1. B at the Σ3(111)[1$\bar{1}$0] coherent twin boundary in fcc Rh, number of solute atoms per unit GB area = 1.33 nm⁻²: RPBE (remark: the same calculation in r2SCAN missed its lab check; the solute's site lies off the boundary plane) segregation energy from its most stable site in bulk Rh (negative if bound) (most stable site) 0.00 eV